DFT results

Formula  Symmetry  System  Theory  Remark  Elastic strain energy [meV atom⁻¹]  Average of the two in-plane principal stresses (tension taken as positive) [GPa]
MgCr2O4  I41/amd  +3% biaxial strain in the (001) plane, other dimensions held  rigid-ion Morse (force field)  doubtful  21.95  10.38